Simulation summary

ruthenium (P63/mmc), (01-12) cleavage, cut between atomic planes 0.53 Å apart by r2SCAN => decohesion stress at 1.05 Å opening without atomic relaxation 34.0 GPa, decohesion stress at 1.4 Å opening without atomic relaxation 25.5 GPa, decohesion stress at 1.9 Å opening without atomic relaxation 15.6 GPa, decohesion stress at 2.6 Å opening without atomic relaxation 7.07 GPa, decohesion stress at 3.6 Å opening without atomic relaxation 2.16 GPa